First-principles data

r2SCAN+U run on PbCu2O2 [C2/c], temperature: 300 finished: phonon thermal conductivity in the c direction at 300 K from the BTE with r2SCAN+U force constants = 2.68 W/m-K
HSE06 run on CaCdSi2As4 [I-4], carriers: holes finished: hole mass mh along the lowest-mass direction with the HSE06 hybrid functional = 0.11 m₀, HSE06 hole effective mass along the heaviest direction = 0.60 m₀, assured m*_DOS,h (HSE06) = 0.32 m₀, valence band complexity factor Nv*K* from HSE06 = 1.5, assured Nv*K* for holes (HSE06) = 1.5, min[E_VB1(k) − E_VB2(k)] for the top two valence bands near the VBM (HSE06) = 0.69 eV
PBEsol run on Mg6BeB2 [P31m], (0001) surface finished: specific surface energy = 0.7 J m-2
r2SCAN run on K2PrSbS4 [C2] finished: incompressibility = 36 GPa
r2SCAN run on Na2W2O7 [Pnma] finished: ion-clamped dielectric constant = 4.31, min ω_opt(Γ) = 13 cm⁻¹, highest phonon frequency at Γ with the non-analytical term correction = 971 cm⁻¹, average frequency of the IR-active modes = 63 cm⁻¹
a fit to the RPA's screening (on r2SCAN's bands) run on zinc blende InP [F-43m] finished: inverse screening length = 1.19 Å⁻¹
r2SCAN run on Al2SnO5 [C2/c] finished: formation energy = -2.7 eV per atom
r2SCAN run on beta-Ga2O3 finished: formation energy = -2.1 eV per atom; vs experiment: formation enthalpy = -1089.1 kJ/mol, or -2.2576 eV/atom (β, monoclinic)
r2SCAN run on CoNiPt [Imm2] finished: incompressibility = 226 GPa
AMSET without the carriers' screening of phonons (r2SCAN's bands fitted to HSE06's, with spin-orbit coupling) run on CuAuAl2Te4 [I-42m], temperature: 600, bands: hse06, carriers: electrons, doping: 19 finished: Fröhlich scattering rate for electrons in the pristine material at 600 K = 35.3 per ps, Seebeck coefficient calculated with AMSET at 600 K and an electron concentration of 10¹⁹ cm⁻³ = -193 μV K⁻¹
r2SCAN+U run on CaMo2O4 [Fd-3m] finished: maximum magnetic moment on an individual atom = 1.77 μ_B, μ0M = 0.00 T, energetic preference for ferromagnetism over the lowest-lying alternative ordering = -81 meV per magnetic atom
r2SCAN run on Be4HfN4 [I4/m] finished: density ρ = 6.38 g/cc, energy above the convex hull of competing phases = 164 meV/atom, E_coh = 5.75 eV per atom
r2SCAN+rVV10 run on ZrI3 [Pmmn], (011) slab finished: ionization energy = 4.4 eV
HSE06+D3 run on BN [P63/mmc] finished: mean lattice contribution to the thermal conductivity at 300 K with all elements monoisotopic (Boltzmann equation, HSE06) = 256.81 W/m-K, HSE06 gain in phonon thermal conductivity at 300 K on removing isotope scattering = 26.9 %
r2SCAN run on Ba2MgNbO6 [Fm-3m], (100) slab finished: specific surface energy = 0.9 J m-2
r2SCAN run on chalcopyrite CuAlTe2 finished: orientation-averaged dn/dp = -3.34 10⁻³ per GPa, max. stress optical coefficient (SOC) = 41.67 per TPa, maximum acousto-optic figure of merit M2 for longitudinal waves = 22.79 10⁻¹⁵ s³/kg, Brillouin figure (n⁷p²/ρv)_max = 138.8 10⁻⁹ m² s/kg
r2SCAN run on LiPdBi [P63/mmc] finished: total magnetic moment per atom = 0.0 μB/atom
r2SCAN run on Co2Be9B [R3m] finished: incompressibility = 171 GPa
r2SCAN run on Hf2S [P63/mmc] finished: incompressibility = 140 GPa
r2SCAN run on TlBiZr2Se6 [R-3] finished: electron effective mass in the lightest direction = 2.26 m₀, electron effective mass in the heaviest direction = 2.39 m₀, interband spacing to the next-higher band at the electron band edge = 0.17 eV, minimum energy separation to the next conduction band for states near the CBM = 0.02 eV, energy separation between the CBM and the opposite-spin conduction band edge = 0.00 eV, minimum eigenvalue of the hole effective-mass tensor = 0.74 m₀
Boltzmann equation in r2SCAN run on MgSi12C12 [P3m1], temperature: 300 finished: r2SCAN BTE lattice thermal conductivity at 300 K, averaged over x, y and z = 121.74 W/m-K, r2SCAN phonon thermal conductivity κph in the direction of poorest heat conduction at 300 K = 57.76 W/m-K, κph anisotropy (most conductive over least conductive direction) at T = 300 K in r2SCAN = 2.7, mean phonon Γ/ω (r2SCAN, 300 K) = 0.2 %, r2SCAN BTE coherent share of κ_lat at 300 K = 0.37 %
r2SCAN run on ZnPtS2 [P42/mmc] finished: formation energy = -0.7 eV per atom
Boltzmann equation in the hybrid HSE06 run on tolovkite (IrSbS) [P213], temperature: 300 finished: orientation-averaged phonon thermal conductivity at 300 K calculated with the HSE06 hybrid functional = 30.5 W/m-K, lattice thermal conductivity along the least conductive direction at 300 K (BTE, HSE06) = 30.51 W/m-K, κph anisotropy ratio (max/min, 300 K, HSE06-BTE) = 1.00, average phonon linewidth-to-frequency ratio at 300 K from the Boltzmann transport equation with HSE06 = 0.20 %, coherence fraction κC/κL at 300 K (HSE06, BTE) = 0.17 %
r2SCAN+U with the gap of HSE06, with independent particles run on Ca2VO3 [P-3m1] finished: film k at 193 nm = 0.33, n (film, λ = 193 nm) = 2.38